DFT results

| compound | symmetry | functional | result |
|---|---|---|---|
| Tl2BeSe2 | Ibam, no. 72 | HSE06+D3 | ΔHf -0.51 eV per atom |
| Y2CI2 | P-3m1, no. 164 | hybrid DFT (HSE06) | theoretical direct band gap 1.63 eV; theoretical density 5.08 g/cm³ |